Calculated properties

## orthorhombic Lu2 Ni1 Si6 in Cmmm, No. 65
DFT-r2SCAN results
formation energy: -0.47 eV/atom

## Ga3Al4Sb7 in Imm2
DFT-r2SCAN results
net magnetic moment: 0.00 μB/atom

## monoclinic La1 Mn1 O6 Sr1 Ta1 in P21, No. 4
r²SCAN+U results
shear modulus: 66 GPa
Young's modulus: 172 GPa

## RuC in P-6m2, no spin
DFT-r2SCAN results
calculated band gap: 0.00 eV

## TlPF6 in R-3
DD-r²SCANH with spin-orbit coupling results
calculated band gap: 9.26 eV

## monoclinic Cu1 Mg4 O5 in C2/m, No. 12
r²SCAN+U results
shear modulus: 109 GPa
Young's modulus: 268 GPa

## orthorhombic Cu1 Na2 Sb1 in Cmcm, No. 63
r²SCAN+rVV10 results
shear modulus: 17 GPa
Young's modulus: 43 GPa

## NaBa6Nb(BO3)6 in R-3, (3-2-12) surface
r²SCAN+rVV10 results
remark: about 1.8 eV less on a face of like energy
semilocal ionisation energy: 5.85 eV
semilocal electron affinity: 2.56 eV

## orthorhombic ordered K0.5Na0.5C in Pnma, No. 62
DFT-HSE06 results
calculated least direct gap: 5.55 eV

## Cs3LiCuCl5 in Pnma
r²SCAN+rVV10 results
calculated band gap: 3.29 eV

## orthorhombic B1 Ir1 Ni3 Pt6 in Cmcm, No. 63
DFT-r2SCAN results
largest atomic moment: 1.03 μB
magnetisation: 0.37 T
size of the spin polarisation at Fermi level: 42 %
lead of parallel spins over the best other order: 10 meV per magnetic atom

## triclinic Cs2 Ge5 La4 Se7 Th2 in P1, No. 1
DFT-PBEsol results
bulk modulus: 36 GPa

## orthorhombic magnesium telluromolybdate in P21212, No. 18
r²SCAN+rVV10 results
density: 4.91 g/cm³
energy above competing phases: 11 meV/atom
cohesive energy: 5.10 eV/atom

## rhombohedral Hf1 N3 Ta1 in R3c, No. 161
DFT-r2SCAN results
bulk modulus: 250 GPa

## monoclinic C16 F48 Ru1 S7 in Cm, No. 8
r²SCAN+rVV10 results
calculated band gap: 1.72 eV

## γ-indium monoselenide
DFT-r2SCAN results
density: 5.23 g/cm³
energy above competing phases: -61 meV/atom
cohesive energy: 3.14 eV/atom
experiment: density 5.53 g/cm³ (rhombohedral)

## orthorhombic As1 In3 Se3 in Pmm2, No. 25
DFT-HSE06 results
calculated least direct gap: 1.02 eV

## orthorhombic Au1 H4 O4 Rb1 in Amm2, No. 38
DFT-r2SCAN results
density: 4.90 g/cm³
energy above competing phases: -39 meV/atom
cohesive energy: 3.51 eV/atom

## Sr3Sc2O5Te in P4/mmm
r²SCAN+rVV10 results
shear modulus: 51 GPa
Young's modulus: 130 GPa

## trigonal Be1 Si4 Te1 in P3m1, No. 156, (01-11) slab
r²SCAN+rVV10 results
remark: may be polar
surface energy: 1.24 J/m2

## WFeB2 in Pmc21, (102) surface, slab: large
RPBE results
adsorption energy of Cl by RPBE: -1.13 eV
adsorption energy of OH by RPBE: -0.73 eV
adsorption energy of Cl less that of OH by RPBE: -0.40 eV

## rhombohedral Be1 Ga2 O4 in R-3, No. 148
DFT-r2SCAN results
formation energy: -2.33 eV/atom

## defect chalcopyrite zinc aluminum telluride, (100) slab
r²SCAN+rVV10 results
surface energy: 0.56 J/m2

## smithsonite (zinc carbonate), (10-14) slab
band alignment in G0W0 (on r²SCAN's bands) results
ionisation energy by G0W0 at the most stable face: 9.07 eV
electron affinity by G0W0 at the most stable face: 2.11 eV

## monoclinic Ga1 Ir3 Ti2 in C2/m, No. 12
DFT-PBEsol results
net magnetic moment: 0.00 μB/atom

## monoclinic Al1 Br2 Cl3 Hg2 in P21, No. 4
DFT-HSE06 results
calculated least direct gap: 3.44 eV
calculated band gap with spin-orbit coupling: 3.42 eV

## cubic Ag6 Ba12 Na1 in Im-3, No. 204, (211) slab
DFT-r2SCAN results
work function: 2.33 eV

## triclinic O7 Sr1 W2 in P-1, No. 2
DFT-r2SCAN results
density: 6.66 g/cm³
energy above competing phases: 66 meV/atom
cohesive energy: 6.36 eV/atom

## monoclinic Al1 Ni2 Si1 in P21, No. 4, (010) slab, spin polarization neglected
DFT-r2SCAN results
surface energy: 1.64 J/m2

## LiBe2BO4 in Pmn21
an optimally tuned hybrid results
calculated band gap: 11.61 eV

## rhombohedral As2 Cd1 Sn2 in R-3m, No. 166, (01-15) slab
DFT-r2SCAN results
adsorption energy of whole H2O in r2SCAN: -0.38 eV

## orthorhombic Cs3 Ge4 Pt6 Sn2 in Fmmm, No. 69
DFT-r2SCAN results
shear modulus: 18 GPa
Young's modulus: 46 GPa